Computed values

Q: What does r2SCAN+rVV10 shifted to the HSE06 gap give for tetragonal Cs3Sr2Br7 (I4/mmm)?
A: The refractive index at 589 nm (E ⊥ c) is 1.68 and the refractive index at 589 nm for light polarized along c is 1.69.

Q: What does r2SCAN give for Zn5Al3 (R-3m)?
A: The incompressibility is 87 GPa.